First-principles data

orthorhombic Ba4FePaO8 (Cmmm) by r2SCAN → incompressibility 104 GPa
orthorhombic BaZn2O3 (Immm) by HSEsol → volume per atom 13 Å³ per atom
orthorhombic BaPtIn2 (Cmcm) by r2SCAN → incompressibility 51 GPa
tetragonal Ca2LaGeN (P4/mmm) by r2SCAN → volume per atom 23 Å³ per atom
stumpflite (PtSb) by r2SCAN+rVV10 → ρ_calc 12.74 g/cc, energy relative to competing phases 12 meV per atom, cohesive energy 4.88 eV atom⁻¹, density of states at the Fermi level 0.44 per eV per atom
triclinic Li6Nb2O7 (P-1) by r2SCAN → magnetic moment 0.0 μ_B/atom
orthorhombic KVN2 (Pbca) by r2SCAN → magnetic moment 0.0 μ_B/atom
tetragonal LaPt2Al2(103) surface (P4/nmm) by r2SCAN → surface energy 1.3 J/m2
LaNiO3 (Pnma), (121) surface by r2SCAN → H adsorption energy (r2SCAN) -2.001 eV
orthorhombic CuHgInTe3 (C2221), neutral Cu monovacancy by r2SCAN+rVV10 → M_tot(with vacancy) − M_tot(pristine) 0.00 μ_B
orthorhombic ErMgNi (Cmcm) by r2SCAN → ρ_calc 6.77 g/cc, energy relative to competing phases -8 meV per atom, density of states at the Fermi level 0.59 per eV per atom
orthorhombic ScVO3 (Ibca) by r2SCAN → free energy of adsorption ΔG_ads of OH 0.25 eV